reaction Al(CH3CH(CH2)CH3)3* → Al(CH3CH(CH2)CH3)2* + CH3CH(CH2)CH3* on Al-terminated θ-CuAl2(001) precovered with 7.1 Cl per nm², A = 1.83 nm²; r²SCAN+rVV10//rev-vdW-DF2 (remark: the same calculation in rev-vdW-DF2 missed its lab check on clean surfaces' barriers; the surface itself rearranges; the layer rearranges into a higher form than its reference, and a lower one may exist; any barrier to entering the layer is left out); energy of the transition state relative to the gas-phase reactant 0.16 eV
gaseous S(NHMe)(NEtMe), name: (ethylmethylamido)(methylamido)sulfur; B2GP-PLYP-D3(BJ)//ωB97X-D3(BJ) (remark: not checked against measurements; the ion is at best metastable); adiabatic electron affinity (the anion is in loosely held pieces) -0.52 eV; anion vertical detachment energy (the anion is in loosely held pieces) 2.03 eV
α-cristobalite SiO2(101) with 4.9 single silanols per nm², band of the bend of OH bonded to Si (one mode per cell) at the reacting site after the step Zr-O-H* + Hf(NMe2)4 → Zr-O-Hf(NMe2)3* + HNMe2 (earlier: ZrCl4 binds at O-H and loses Cl as HCl, then H2O replaces the grafted group's Cl with OH, releasing HCl (three times)), 1.6 nm² cell; rev-vdW-DF2 (remark: not checked against measurements; the product may have lower forms); infrared intensity (per cell, field normal to the surface) 12 km/mol
Al₃Sc in Pm3̄m, no. 221, Ga_Al at the (111) CTB, mirror-type twin boundary; RPBE on rescaled r²SCAN geometries (VASP) (remark: not checked against measurements); segregation energy (on the site nearest the fault plane, negative if bound) -0.028 eV
amorphous GaZnO_x (Ga/Zn = 1/2), O atom (neighbours Ga at 1.87 Å (which has 4 O), Zn at 1.97 Å (4 O), Zn at 2.03 Å (4 O), Zn at 2.43 Å (5 O); 2.29 Å from the defect) at an O vacancy (charge +2; the missing O was bonded to 1 Ga and 2 Zn; nearest metals Zn at 2.0 Å, Ga at 2.0 Å, Zn at 2.2 Å, Ga at 3.2 Å and Zn at 3.2 Å); r²SCAN with half a core hole (remark: such values missed their lab check; a learned potential made the glass; includes a lasting rearrangement of the glass); shift of the onset of the O K-edge absorption (relative to the same atom without the defect) 0.11 eV; shift of the centroid of the O K-edge absorption (relative to the same atom without the defect) -0.73 eV
the gas-phase dissociative ionization e⁻ + PhCF3 → C7H5F2 (SMILES F[C](F)c1ccccc1) + F⁺ + 2 e⁻, parent molecule: trifluoromethylbenzene; CCSD(T)//ωB97X-D3(BJ); thermochemical threshold energy at 0 K 22.46 eV
the reaction BH3* + I* → BH2* + HI* on Mo(110) precovered with 6.2 I per nm², 1.12 nm² cell; harmonic transition-state theory on r²SCAN+rVV10//rev-vdW-DF2 (remark: the same calculation in rev-vdW-DF2 missed its lab check on clean surfaces' barriers; the barrier may be too high, as the path starts above the reactants' lowest state); log10 of the forward rate constant in s⁻¹ (200 °C, per site at unit coverages) -7.9; log10 of the forward rate constant in s⁻¹ (300 °C, per site at unit coverages) -4.0; log10 of the forward rate constant in s⁻¹ (400 °C, per site at unit coverages) -1.3; log10 of the backward rate constant in s⁻¹ (300 °C, per site at unit coverages) 10.9
interstitial fluorine in low-density amorphous InGaZnO₄ (5.53 g/cm³), mean over 3 sites with 1 In + 1 Ga around the defect's anion; HSE06 (remark: a learned potential made the glass; not checked against measurements; a lower hop is often missed; one hop doesn't show how mobile it is); lowest single-hop barrier (charge -1, F moves to another place) 1.22 eV
bare rutile SnO₂(110) slab, etch step CCl4(g) → CCl3 (near the surface, with no covalent bond to it) + Cl (on 1 Sn), where the CCl3 is held as a cation (CCl4 breaking its C-Cl bond), in-plane cell area of 1.29 nm²; RPBE//r²SCAN+rVV10 (remark: not checked against measurements; sensitive to the slab's thickness); activation barrier (from the adsorbed state) 0.26 eV; transition-state energy (relative to the separated reactants) 0.59 eV; overall barrier (largest rise from any state to a later one) 0.60 eV
am-HfO₂ with a surface OH concentration of 6.7 per nm², C atom (bonded to 3 H and N; one of 8 alike) of intact adsorbed Mo(NMe2)4, adsorption density 0.84 nm⁻²; HSE06 ΔSCF on r²SCAN+rVV10 geometries (remark: its lab check passed, but had no case like this; one small patch, and a learned potential made the glass; a lower magnetic state wasn't used; at best metastable, as a reacted form is lower); core-level C 1s binding energy (from the vacuum level of the adsorbate-free surface, calibrated to one measured line) 289.99 eV
pristine (110) surface of rutile GeO₂, ordered monolayer of the carboxylic acid C19H38O2 (R-COOH → RCOO* + H*, R = octadecyl, H* on a surface anion); rev-vdW-DF2 (remark: not checked against measurements; sensitive to the slab's thickness; a small difference, which magnifies errors); reaction energy per added molecule (on going from 2.80 to 3.74 per nm², negative if favourable) -3.4 eV; reaction energy per added molecule (on going from 3.74 to 4.20 per nm², negative if favourable) -1.2 eV
Br-terminated Ge(100)-(2×1), one Br per dimer atom, etch step F(g) → F (on its neighbour Ge), with none of the surface's bonds parted (the first reaction of F• near the Ge-Ge back bond of (*Ge)2GeBr2; once the site has reacted with 1 Br2), cell area 1.28 nm²; rev-vdW-DF2//r²SCAN+rVV10 (remark: not checked against measurements; includes the strain of a crowded layer; its electronic state is in doubt; one ligand starts as a bridge to another atom); reaction energy (from the separated reactants to the product) -3.20 eV